First-principles data

CCSD(T)//ωB97X-D3(BJ) gives dissociative electron ionisation of an isolated ZrClI molecule giving neutral ZrCl, I⁺ and 2 outgoing electrons (remark: not checked against measurements; includes a large, rough spin-orbit shift; a ground state's spin is unsure) an Eth (thermochemical, 0 K) of 14.22 eV.
r2SCAN-D4//ωB97X-D3(BJ) predicts that the ionizing electron–PH2(OH) collision producing PH2 + OH⁺ + 2e in the gas phase (remark: not checked against measurements) has an Eth (thermochemical, 0 K) of 16.57 eV.
CCSD(T)//ωB97X-D3(BJ) predicts that the gas-phase dissociative electron attachment e⁻ + SnCp → Sn + Cp⁻ (remark: not checked against measurements; an atom's spin-orbit lowering may be too small) has an Eth (thermochemical, 0 K) of 0.57 eV.
PBE0-D3(BJ)//ωB97X-D3(BJ) predicts that dissociative electron ionisation of an isolated InF3(C2H4) molecule giving neutral InF2(C2H4), F⁺ and 2 outgoing electrons (remark: not checked against measurements) has an Eth (thermochemical, 0 K) of 21.92 eV.
CCSD(T)//ωB97X-D3(BJ) gives gas-phase negative ion formation via e⁻ + GeClI2 → GeI2 + Cl⁻ (remark: not checked against measurements) an Eth (thermochemical, 0 K) of -1.36 eV.
PBE0-D3(BJ)//ωB97X-D3(BJ) gives gas-phase negative ion formation via e⁻ + FeI3 → FeI2⁻ + I (remark: not checked against measurements) an Eth (thermochemical, 0 K) of -0.88 eV.
PBE0-D3(BJ)//ωB97X-D3(BJ) gives the gas-phase dissociative ionization e⁻ + Mo(tBu)F5 → MoF5⁺ + tBu + 2 e⁻ (remark: not checked against measurements) an Eth (thermochemical, 0 K) of 10.92 eV.
PBE0-D3(BJ)//ωB97X-D3(BJ) predicts that the ionizing electron–Fe(CO)3(N2) collision producing Fe(CO)3 + N2⁺ + 2e in the gas phase (remark: not checked against measurements) has an Eth (thermochemical, 0 K) of 16.41 eV.
PBE0-D3(BJ)//ωB97X-D3(BJ) predicts that the gas-phase dissociative ionization e⁻ + TiCl3(O2CH) → TiCl3⁺ + O2CH + 2 e⁻ (remark: not checked against measurements) has an Eth (thermochemical, 0 K) of 12.78 eV.
B2GP-PLYP-D3(BJ)//ωB97X-D3(BJ) predicts that the gas-phase dissociative electron attachment e⁻ + RhMe(CO) → Rh(CO) + CH3⁻ (remark: not checked against measurements) has an Eth (thermochemical, 0 K) of 2.39 eV.
B2GP-PLYP-D3(BJ)//ωB97X-D3(BJ) gives dissociative electron ionisation of an isolated SiClBr3 molecule giving neutral SiBr3, Cl⁺ and 2 outgoing electrons (remark: not checked against measurements) an Eth (thermochemical, 0 K) of 17.30 eV.
B2GP-PLYP-D3(BJ)//ωB97X-D3(BJ) gives gas-phase negative ion formation via e⁻ + Ge2H6 → GeH2(GeH3) + H⁻ (remark: not checked against measurements) an Eth (thermochemical, 0 K) of 2.91 eV.
B2GP-PLYP-D3(BJ)//ωB97X-D3(BJ) predicts that the electron-induced heterolytic cleavage C2F5CH2OH → CF3CF2CH2O⁺ + H⁻ with isomerization of the cation in the gas phase (parent molecule: 2,2,3,3,3-pentafluoro-1-propanol) (remark: not checked against measurements) has an Eth (thermochemical, 0 K) of 11.70 eV.
B2GP-PLYP-D3(BJ)//ωB97X-D3(BJ) predicts that the gas-phase dissociative ionization e⁻ + ReO2(OH) → ReO2 + OH⁺ + 2 e⁻ (remark: not checked against measurements) has an Eth (thermochemical, 0 K) of 18.28 eV.
ωB97M-V//ωB97X-D3(BJ) gives the gas-phase ion-pair formation e⁻ + ZnCl(NEtMe) → Zn(NEtMe)⁺ + Cl⁻ + e⁻ (remark: not checked against measurements) an Eth (thermochemical, 0 K) of 8.25 eV.
ωB97M-V//ωB97X-D3(BJ) gives the gas-phase ion-pair formation e⁻ + GaCl2(Me-amd) → GaCl(Me-amd)⁺ + Cl⁻ + e⁻ (Me-amd: N,N'-dimethylacetamidinato) (remark: not checked against measurements) an Eth (thermochemical, 0 K) of 6.96 eV.